Calculated properties

IrMnNa2O6 (space group C2/m, #12) was studied in r2SCAN+U, where its maximum local moment m_max equals 2.57 μB, its μ0M equals 0.00 T, its magnitude of the spin polarization at the Fermi level equals 0.0 % and its lowest energy among non-FM spin configurations, referenced to FM equals -14 meV per magnetic atom. Within r²SCAN, CdNi3O4 (space group Pm-3n, #223) is found to have a maximum local moment m_max of 0.57 μB, a μ0M of 0.23 T and a lowest energy among non-FM spin configurations, referenced to FM of 4 meV per magnetic atom.